Computed values

- clean Cu(111) vs. amorphous HfO$_{2}$ with 6.7 OH/nm², initial uptake of dichlorobis(cyclopentadienyl)hafnium after the inhibitor (dimethylamino)trimethylsilane (100 Pa; a layer with a one-molecule gap in each cell wherever it stays), under 10 Pa of precursor: transition-state theory on r2SCAN+rVV10 (no better than guessing on published processes) (remark: this method missed its lab check on sticking probabilities; first steps on ideal surfaces, not a film's selectivity; one patch of a glass that a learned potential made; the limits are for a further step that takes 1 s or no time; this approach missed its lab check on selectivity; uptake on Cu(111) may be too high; uptake on HfO2 is rough) lower limit of log_10[R$_{uptake}$(Cu(111))/R$_{uptake}$(HfO$_{2}$)] at 150 °C 6.3, lower limit of log_10[R$_{uptake}$(Cu(111))/R$_{uptake}$(HfO$_{2}$)] at 250 °C 3.1, upper bound on log10 of the uptake-rate ratio, Cu(111) to HfO$_{2}$, at 150 °C 9.4, upper bound on log10 of the uptake-rate ratio, Cu(111) to HfO$_{2}$, at 250 °C 8.4